Computed values

the Al adatom on Al-terminated CsCl-type OsAl(100), ideal cut, lowest-energy termination / PBEsol (remark: the same calculation in r2SCAN missed its lab check on pure metals' adatoms) / activation energy for migration 0.47 eV / Arrhenius activation energy for diffusion (formation + migration), stoichiometric material at 300 °C 1.88 eV
a vacancy of O at the 180° domain wall on (100) in polar orthorhombic (Pca21) HfO2, with the tetragonal pattern reversed and the polar layers in register, charge +1, defect at (0.25, 0.75, 0.25) of the non-polar parent's cell, 3-fold O site, one defect per 51 Å² of wall, wall moving with oxygen crossing the cation plane / r²SCAN+rVV10 (remark: not checked against measurements; the wall slides freely from some places; uncorrected for its images' field, which can attract the wall) / largest overall uphill energy for the domain wall to get past the defect, easier of the two directions 0.685 eV / overall energy barrier for the domain wall to pass the defect, harder direction 0.700 eV